Simulation summary

amorphous InGaZnO₄ generated with a cooling rate of 3 K/ps, Zn atom (neighbours O at 1.91, 1.96 and 2.00 Å; H at 1.64 Å; nearest metal Zn at 2.56 Å; 1.64 Å from the defect) at interstitial H (charge -1; as H on metal; nearest metals Zn at 1.6 Å, Zn at 1.8 Å, Ga at 2.8 Å, Ga at 3.0 Å and In at 3.1 Å) | LAK on r2SCAN geometries (remark: such values missed their lab check; a learned potential made the glass; usually not the lowest form at this charge) | quadrupole coupling C_Q of ⁶⁷Zn: -14.1 MHz | field-gradient asymmetry η: 0.75